DFT-PBEsol predicts that tetragonal Bi₂Eu₂OYb₂ (I4/mmm, #139) (remark: doubtful: the average over energy may be far from the value at the Fermi level itself, and can even change the other way) has an electronic density of states near the Fermi level (within about 0.2 eV) of 1.105 states/eV per atom.
rSCAN predicts that Ga2Al2PSb3 (P1) (P1 order with 42% unlike pairs) (remark: doubtful: it includes the strain energy of another functional's geometry) has a relative energy E_rel (reference: C2 ordering) of 10.12 meV atom⁻¹.
MACE-MPA-0 (machine-learned potential) gives hexagonal LuTe₂Tl (P6₃/mmc, #194) a lowest q = 0 optical phonon frequency ν_opt (minus sign if imaginary) of 24.48 cm⁻¹.
mBJ predicts that monoclinic Cu₂InTe₄Y (P2/m, #10) has a median energy of optical transitions of 3.213 eV.
optPBE-vdW gives tetragonal TaV₄W₅ (P4/mmm, #123) an electronic density of states near the Fermi level (within about 0.2 eV) of 0.821 states/eV per atom.
rev-vdW-DF2 predicts that monoclinic HfO₅SeZr (Pm, #6) (-1.5% [010] uniaxial strain) (remark: doubtful) has a direction-averaged hole mass mh (harmonic mean) of 0.519 m_e.
r²SCAN+D3(BJ) predicts that Ta2ZnBr6 (C2/m) has a crystallographic density Dx of 6.907 g/cm³, a mean nearest-neighbour distance of 2.580 angstrom, a unit-cell edge length a of 14.79 angstrom, a lattice parameter b of 3.538 angstrom, a cell parameter along the c axis of 8.914 angstrom and a β (conventional cell) of 110.9 degrees.
DFT-r2SCAN gives monoclinic InLa₄Mg₃Zn₄ (Pm, #6) a crystallographic density Dx of 5.507 g/cm³, a mean nearest-neighbour distance of 2.867 angstrom, a unit-cell edge length a of 7.881 angstrom, a lattice parameter b of 4.742 angstrom, a cell parameter along the c axis of 8.134 angstrom and a β (conventional cell) of 94.66 degrees.